PBEsol ΔSCF on r2SCAN+rVV10 geometries predicts that a C atom (bonded to 3 H and Al; C-Al 2.01 Å) of intact adsorbed AlMe3 on a-SiO2 (4.1 OH/nm²) (0.69 nm⁻² coverage) (remark: its lab check passed, but had no case like this; one small patch, and a learned potential made the glass; the surface is metastable, as it has a lower form; at best metastable, as a reacted form is lower) has a C 1s binding energy (referenced to the vacuum level of the adsorbate-free surface, calibrated to one measured line) of 288.72 eV.